tetragonal RhPtCu₂ (P4/mmm, No. 123) by PET-OMat-S (machine-learned potential) (remark: doubtful: the cell is unstable against strain in DFT) -> elastic constant C11 182.2 GPa, elastic constant C12 186.0 GPa, elastic constant C13 179.9 GPa, elastic constant C33 190.2 GPa, elastic constant C44 107.8 GPa
face-centered cubic platinum by GFN1-xTB (tight binding) -> elastic constant C11 198.3 GPa, elastic constant C12 191.1 GPa, elastic constant C44 -24.12 GPa [lab value: C11 346.7 GPa (single crystal, 300 K), C12 250.7 GPa (cubic, single crystal), C44 76.5 GPa (single crystal, 300 K)]